First-principles data

## barium titanium tin sulfide (Ba2TiSnS6) (P4mm, tetragonal), -0.8% biaxial strain in the (001) plane
DFT (PBEsol) results
volume: 24.6 Å³/atom

## Ba2SeH2 (I4/mmm)
PET-MAD-S 1.6 (machine-learned potential) results
shear modulus (Hill average): 20.43 GPa
Young's modulus (Hill average): 51.27 GPa
elastic constant C11: 82.10 GPa
elastic constant C12: 6.62 GPa
elastic constant C13: 17.10 GPa
elastic constant C33: 67.55 GPa